{"formula": "Al1 Fe2 V1", "sg": "Fm-3m, #225", "case": "-0.5% (001) biaxial strain", "xc": "PBEsol", "remark": "without LO-TO splitting", "highest zone-center phonon [cm⁻¹]": 395}